{"compound": "crystalline GaAs (F-43m) containing 6.25 Hf_Ga impurities per hundred Ga sites (1.4×10²¹ cm⁻³)", "system": "periodic array of neutral dopants, at the undoped r2SCAN lattice, no spin-orbit coupling", "method": "DFT-r2SCAN", "remark": "not checked against measurements", "mean energy of the lowest Hf d majority-channel level in the conduction band above the VB edge [eV]": 1.54, "bottom edge of the lowest Hf d level (majority spin) in the CB relative to the VBM [eV]": 1.26, "top of the lowest majority-spin Hf d level in the conduction band above the valence band edge [eV]": 1.74, "occupation of the lowest majority-spin Hf d state in the CB [%]": 48, "Hf contribution to the lowest Hf d level in the conduction band, majority-spin channel [%]": 60}